Calculated properties

formula & space group & system & theory & remark & result & expt. \\
\hline
Mg4Ag3In & P4/mmm & neutral In vacancy, 64-atom cell, from the pure elements & DFT-PBEsol & - & formation energy 0.40 eV & - \\
monoclinic PdPtSi & Pm, No. 6 & gallium at the platinum position (Ga_Pt) (site 1 of 3), 1 in 12 & DFT-PBEsol & - & substitution energy 1.84 eV & - \\
Ni8ZnHg5Ge2 & Amm2 & - & DFT-PBEsol & - & volume 13.9 Å³/atom & - \\
Mg5TiIr6 & Immm & - & DFT-r2SCAN & - & volume 14.7 Å³/atom & - \\
tetragonal CuNb2Ti & P4mm, No. 99 & molybdenum at the titanium position (Mo_Ti), 1 in 8 & rev-vdW-DF2 & - & density of states within about 0.4 eV of the Fermi level 0.999 states/eV per atom & - \\
TaMo7 & R-3m & (10-10) surface, 5.1 Å film & DFT-r2SCAN & - & mean distance to the nearest neighbour 2.497 Å; distance between the film's outermost nuclei 3.675 Å; shortest distance between two atoms 2.441 Å & - \\
(110) monoclinic In3Rh7 surface & C2/m, No. 12 & 7.7 Å film & rMS-RPBEl & doubtful: it includes the strain energy of another functional's geometry & surface energy 1.82 J/m2 & - \\
(100) tetragonal Ir2EuSi2 surface & I4/mmm, No. 139 & 8.1 Å film & DFT-HSE06 & - & magnetic moment 1.37 μB/atom & - \\
Mo2PtC & P-3m1 & - & HSE12s & - & density of states within about 0.2 eV of the Fermi level 0.568 states/eV per atom; mean Fermi velocity 5.152 10⁵ m/s & - \\
tetragonal zinc orthotitanate & - & selenium at the zinc position (Se_Zn) (6-fold site), 1 in 8 & DSH & doubtful & calculated widest gap near the Fermi level 2.617 eV & undoped Zn2TiO4 (cubic inverse spinel, Fd-3m): optical gap = 3.44 eV (direct Tauc plot, phase assigned within multiphase powder, diffuse reflectance Tauc plot) \\
tetragonal ZnBeS2 & P-4m2, No. 115 & chlorine at the sulfur position (Cl_S), 1 in 16 & DFT-r2SCAN & - & lattice constant a 3.617 Å; lattice constant c 5.209 Å; mean distance from the doped site to its 4 nearest neighbours 2.529 Å; change in volume per atom 0.870 % & - \\
ordered Hf0.5Zr0.5S1.25Te0.75 & - & two-dimensional (2D) nanosheet & DFT-r2SCAN & - & lattice constant a 3.738 Å; lattice constant b 13.13 Å; height between the outermost atoms 3.905 Å & - \\